Calculated properties

| Compound | Case | Functional | Remark | Density of states at the Fermi level in cation plane 1 [per eV per cation] | Density of states at the Fermi level in cation plane 2 [per eV per cation] | Density of states at the Fermi level in cation plane 3 [per eV per cation] | Density of states at the Fermi level in cation plane 4 [per eV per cation] | Density of states at the Fermi level in cation plane 5 [per eV per cation] | Density of states at the Fermi level in cation plane 6 [per eV per cation] |
|---|---|---|---|---|---|---|---|---|---|
| a shorted capacitor of wurtzite AlN (0001) between Nb-ended NbN(111) electrodes | 8 cation planes thick, rock-salt NbN strained to fit the film, abrupt single-domain model, planes counted from the interface that the polarization points away from | r²SCAN+rVV10 | not checked against measurements; an electrode reconstructed | 0.017 | 0.0012 | 0.00019 | 2.6e-05 | 2.6e-05 | 0.00029 |
| short-circuited CoSi2(001)/Hf0.5Zr0.5O2(001)/CoSi2(001) capacitor with a ferroelectric Pca2_1 film and Co-terminated electrodes | 8 cation planes thick, ordered alloy, fluorite-type CoSi2 strained to fit the film, abrupt single-domain model, polarization counted from cubic fluorite, polarized from bottom to top, with one O vacancy in the outermost layer at the bottom interface, one per 53 Å², neutral cell, planes counted from the interface that the polarization points away from | r²SCAN+rVV10 | not checked against measurements; the electrode is strained by up to 5.1% | 0.059 | 0.0038 | 0.00038 | 2.8e-05 | 3.4e-05 | 0.00047 |
| Fe(001)/P4mm-BaTiO3(001)/Fe(001) junction in short circuit | 17 cation planes thick, ending in BaO, bcc Fe strained to fit the film, abrupt single-domain model, planes counted from the interface that the polarization points away from | r²SCAN+rVV10 | not checked against measurements | 0.012 | 0.25 | 0.0023 | 0.12 | 0.0018 | 0.17 |
| ferroelectric orthorhombic (Pca2_1) Hf0.5Zr0.5O2(111) sandwiched between short-circuited V(111) electrodes | 6 cation planes thick, ordered alloy, bcc V strained to fit the film, abrupt single-domain model, polarization counted from cubic fluorite, planes counted from the interface that the polarization points away from | r²SCAN+rVV10 | not checked against measurements; an electrode reconstructed | 0.11 | 0.0056 | 0.00036 | 0.00043 | 0.0081 | 0.14 |
| Al(001)/P4mm-KNbO3(001)/Al(001) junction in short circuit | 17 cation planes thick, ending in NbO2, fcc Al strained to fit the film, abrupt single-domain model, planes counted from the interface that the polarization points away from | r²SCAN+rVV10 | not checked against measurements | 0.33 | 0.0060 | 0.47 | 0.0048 | 0.25 | 0.0031 |
| wurtzite-phase Al0.67Sc0.33N (0001) layer between two grounded Ti-terminated TiN (111) contacts | 8 cation planes thick, ordered alloy with zigzag chains of the rarer cation, rock-salt TiN strained to fit the film, abrupt single-domain model, with 1 N added for each outermost cation at its top interface, polarized toward the top interface, planes counted from the interface that the polarization points away from | r²SCAN+rVV10 | not checked against measurements; the electrode is strained by up to 5.6% | 0.077 | 0.0087 | 0.0010 | 0.00011 | 0.00012 | 0.00018 |
| a shorted capacitor of polar (Pca21) Hf0.5Zr0.5O2 (001) between W(110) electrodes | 8 cation planes thick, ordered alloy, bcc W strained to fit the film, abrupt single-domain model, polarization counted from cubic fluorite, with Nb in place of all the outermost cations and 1/2 O added for each outermost cation at its top interface, polarized toward the top interface, planes counted from the interface that the polarization points away from | r²SCAN+rVV10 | not checked against measurements | 0.10 | 0.0061 | 0.00031 | 2.8e-05 | 7.4e-05 | 0.00090 |
| a shorted capacitor of tetragonal (P4mm) BaTiO3 (001) between TiC(001) electrodes | 17 cation planes thick, ending in TiO2, rock-salt TiC strained to fit the film, abrupt single-domain model, planes counted from the interface that the polarization points away from | r²SCAN+rVV10 | not checked against measurements; the electrode is strained by up to 8.2% | 0.077 | 0.0012 | 0.0053 | 8.2e-05 | 0.00041 | 5.7e-06 |